Computed values

According to PET-OMat-S (machine-learned potential), Zn2Ge2SbP3 in C2 has a Voigt–Reuss–Hill shear modulus of 40.41 GPa, a Hill Young's modulus EH of 99.81 GPa, a highest Gamma-point phonon wavenumber of the calculated cell of 353.6 cm^-1, an energy relative to the composition-weighted average of ZnGeP2 and ZnGeSb2 in their I-42d forms of 37.63 meV per atom, a Poisson's ratio (Voigt–Reuss–Hill average) of 0.235 and an aggregate compressional wave velocity VP of 5.077 km s⁻¹.
According to MACE-MPA-0 (machine-learned potential), intermetallic Fe3Co2Pt4 in C2/m has a Voigt–Reuss–Hill shear modulus of 85.99 GPa, a Hill Young's modulus EH of 227.0 GPa, a Poisson's ratio (Voigt–Reuss–Hill average) of 0.320, an aggregate compressional wave velocity VP of 4.748 km s⁻¹, a polycrystalline shear wave velocity of 2.444 km s⁻¹ and a Debye temperature derived from elastic moduli of 340.9 K.